First-principles data

1. Ge(111) with a monolayer of H (one on each outermost Ge atom), etch step (*Ge)2GeF2 + H2O(g) → (*Ge)GeF2(OH) + *GeH (H2O breaking the Ge-Ge back bond; once the site has reacted with 1 HF), 1.25 nm² surface cell: r2SCAN+rVV10 Ge-O distance at the transition state (a bond that the reaction forms) 1.90 Å, Ge-H distance at the transition state (a bond that the reaction forms) 1.80 Å, scissile O–H bond length in the transition structure 1.20 angstrom, TS bond distance of the Ge–Ge bond cleaved in the reaction 3.57 angstrom, transition-state imaginary frequency ν‡ (lower limit) 716 cm⁻¹